We ran HISS on a neutral copper-on-gallium antisite defect (CuGa) (3-fold site) in Cu2Ga3Zr2 [P21/m, no. 11] (supercell size: 28 atoms) and found that its DOS near E_F (about ±0.4 eV) is 0.372 states/eV per atom.
When NaO2Rb5Te [P4/mmm, no. 123] is calculated with N12-SX, the calculated largest eigenvalue gap in the neighborhood of the Fermi level is 1.757 eV and the calculated energy separation between the highest filled and lowest empty states is 1.757 eV.
We ran r2SCAN+rVV10 on CaCrO3(001) [Pnma, no. 62] (7.8 Å slab) (remark: not the ground state) and found that its net magnetization is 0.40 μB per atom.
When Pb4Se3Te(100) [Imm2, no. 44] (9.3 Å slab) is calculated with r2SCAN, the calculated energy gap is 0.86 eV.
When AlC8Co2FeMn4 [C2, no. 5] is calculated with HSE06, the net magnetization is 0.67 μB per atom.
When a nanosheet of Ge2S3Se is calculated with TASK, the electron affinity χ is 5.38 eV.
We ran HSE06 on Nb substituting for Ir in IrO2 [P42/mnm] (1 in 8) (remark: doubtful: it includes the strain energy of another functional's geometry) and found that its substitution energy E_sub is -6.26 eV.
We ran PBEsol+D3 on the (11-20) surface of Cd5SSe3Te [R3m] (8.6 Å film) and found that its electron affinity χ is 4.07 eV.
When Ba substituting for K in KNp2Se6 [Immm] (1 in 4) is calculated with PBEsol, the DOS near E_F (about ±0.4 eV) is 1.364 states/eV per atom, the spin polarisation in the vicinity of the Fermi level is 93.52 % and the largest single-site spin moment (m_max) is 3.131 Bohr magnetons.
When AuBa4Sr(010) [P21/m, no. 11] (12.5 Å slab) is calculated with r2SCAN, the average nearest-neighbor distance is 3.423 angstrom, the vertical distance between the film's topmost and bottommost nuclei is 12.09 angstrom and the shortest interatomic distance is 3.119 angstrom.
We ran DD-r2SCANH on a sulfur substitutional on bromine (SBr) (site 2 of 2) in Br6FeZr [C2/m, no. 12] (1 of 24 replaced) and found that its calculated energy separation between the highest filled and lowest empty states is 1.614 eV and its net spin magnetisation per cell is 1 Bohr magnetons.
When a neutral platinum-on-rhodium antisite defect (PtRh) in Mo2PtRh [P4/mmm, no. 123] (supercell size: 32 atoms) is calculated with r2SCAN+rVV10+SOC, the DOS near E_F (about ±0.4 eV) is 0.695 states/eV per atom.
We ran rev-vdW-DF2 on HfTi2C2N [P3m1] and found that its DOS near E_F (about ±0.2 eV) is 0.220 states/eV per atom.
We ran vdW-DF2 on PtRhSr4(001) [C2/c, no. 15] (8.3 Å slab) (remark: doubtful: it includes the strain energy of another functional's geometry) and found that its specific surface energy is 0.58 J/m2.
We ran PET-OMAD-S (machine-learned potential) on a neutral B vacancy (next to 4 As) in Ga3B3NAs5 [P2] (24-atom cell, from the pure elements) and found that its energy of formation is 0.07 eV.
We ran HISS on a (110)-oriented film of AlRu4Ta2Ti (roughly 9 Å in thickness, outermost Al sites occupied by Ga) and found that its WF is 4.72 eV.
We ran PET-MAD-S 1.6 (machine-learned potential) on CaWF6 [Fm-3m] (remark: without LO-TO splitting) and found that its highest phonon wavenumber at q = 0 (without LO–TO splitting) is 660 cm⁻¹.
When Br2Li5N(010) [Immm, no. 71] (14.9 Å slab) is calculated with PBEsol, the electron affinity χ is 1.79 eV.
When the (110) surface of Sr2Ca [I4/mmm] (8.7 Å film) is calculated with PET-MAD-S 1.6 (machine-learned potential), the specific surface energy is 0.42 J/m2.
When a neutral zinc-on-gold antisite defect (ZnAu) (14-fold site) in Au2Mg3Sc2Zn [P-4m2, no. 115] (supercell size: 32 atoms) is calculated with HSE06, the DOS near E_F (about ±0.4 eV) is 0.376 states/eV per atom.
We ran PBEsol on Pb3SSn2Te4(11-20) [R3m, no. 160] (8.9 Å slab) and found that its electron affinity χ is 3.90 eV.
When a platinum substitutional on germanium (PtGe) in Bi2GeTe4 [R-3m, no. 166] (1 of 4 replaced) is calculated with rev-vdW-DF2, the calculated energy separation between the highest filled and lowest empty states is 0.000 eV.
When CdHg4S5 [Cm, no. 8] is calculated with HSEsol, the calculated energy gap is 0.57 eV.
When a neutral vacant zinc site (VZn) in Ga2RhSc4Zn [R-3m, no. 166] (32-atom host supercell, chemical potentials taken from the elemental phases) is calculated with PBEsol, the energy of formation is 1.44 eV.